AgCuAl₂Te₄ [I-4, No. 82], +2% biaxial strain in the (100) plane by r²SCAN -> total (electronic + ionic) dielectric constant 10.1
Ba₂SnS₄ [Ama2, No. 40] by PBEsol -> total (electronic + ionic) dielectric constant 11.5
15R-ZnS [R3m], +2.4% uniaxial strain along [11-20] by r²SCAN -> total (electronic + ionic) dielectric constant 8.6; vs experiment: unstrained ZnS (sphalerite, F-43m): static permittivity = 8
La₄C₄S₃O [Cm, No. 8] by PBEsol -> total (electronic + ionic) dielectric constant 16.9
Li2In2Se3Te [C2] by r²SCAN -> total (electronic + ionic) dielectric constant 8.6
Zn₆TiO₈ [Fm-3m, No. 225], +1.5% uniaxial strain along [111] by PBEsol -> total (electronic + ionic) dielectric constant 31.8
Cu₂AlGaSTe₃ [P1, No. 1] by PBEsol (remark: doubtful) -> total (electronic + ionic) dielectric constant 13.5
CdSnGeZnO₄ [Pm, No. 6], +1.5% shear strain between [010] and [001] by r²SCAN -> total (electronic + ionic) dielectric constant 16.7
Ca₂TaNbO₇ [Cm, No. 8] by r²SCAN -> total (electronic + ionic) dielectric constant 10.1
zinc-blende magnesium selenide, +3% biaxial strain in the (001) plane by LDA -> total (electronic + ionic) dielectric constant 7.3
lithium hydrosulfide [Ama2, No. 40] by r²SCAN -> total (electronic + ionic) dielectric constant 4.9
Ag₃TiF₇ [R3m, No. 160], +2% uniaxial strain along [11-20] by r²SCAN -> total (electronic + ionic) dielectric constant 9.4
CsVCl6 [R-3] by PBEsol (remark: doubtful) -> total (electronic + ionic) dielectric constant 12.8
NaCaInF₆ [P3, No. 143] by r²SCAN -> total (electronic + ionic) dielectric constant 9.0
Ba₄SiGeS₄Se₄ [Pm, No. 6], -1.5% uniaxial strain along [010] by r²SCAN -> total (electronic + ionic) dielectric constant 11.0
YSbO₄ [P2₁/c, No. 14] by r2SCAN+D3(BJ) -> total (electronic + ionic) dielectric constant 20.7
AlIn3S2Se4 [P1] by r²SCAN -> total (electronic + ionic) dielectric constant 10.7
Cs2AcLaSe4 [P2/m] by r²SCAN -> total (electronic + ionic) dielectric constant 11.7
MgCd₂Te₃ [Cmc2₁, No. 36] by PBEsol (remark: doubtful) -> total (electronic + ionic) dielectric constant 9.9
InGa₄P₅ [R3m, No. 160], +1% uniaxial strain along [0001] by r²SCAN -> total (electronic + ionic) dielectric constant 11.9
ZnAl2S4 [P-42m] by PBEsol -> total (electronic + ionic) dielectric constant 8.3
beryllium telluride [P4₂/mnm, No. 136] by r²SCAN -> total (electronic + ionic) dielectric constant 7.9
scandium aluminate [P2₁/m, No. 11], +1.5% biaxial strain in the (100) plane by r²SCAN -> total (electronic + ionic) dielectric constant 10.1
BaSr₃CaO₅ [Cm, No. 8] by r²SCAN -> total (electronic + ionic) dielectric constant 23.9
zinc oxide [I4/m, No. 87] by r²SCAN -> total (electronic + ionic) dielectric constant 7.4; vs experiment: ZnO (P63mc): static permittivity = 8.75
Ba2SrCaC4O12 [Pm] by r²SCAN -> total (electronic + ionic) dielectric constant 8.7
Cu₂B₂STeSe₂ [C2, No. 5] by r²SCAN -> total (electronic + ionic) dielectric constant 10.3
CuBC4N4 [P-43m], +1.2% biaxial strain in the (111) plane by N12 -> total (electronic + ionic) dielectric constant 3.1
MgCdZn₂TeSe₃ [Cm, No. 8], +2.25% shear strain between [010] and [001] by r²SCAN -> total (electronic + ionic) dielectric constant 9.3
Mg₂SnSiN₄ [I-42m, No. 121], -1.5% uniaxial strain along [100] by r2SCAN+D3(BJ) -> total (electronic + ionic) dielectric constant 8.8
LaInSe₃ [Pnma, No. 62], on the lattice of LaLuSe3 by PBEsol (remark: doubtful) -> total (electronic + ionic) dielectric constant 30.1
scandium fluoride [P-3m1, No. 164] by PBEsol -> total (electronic + ionic) dielectric constant 21.2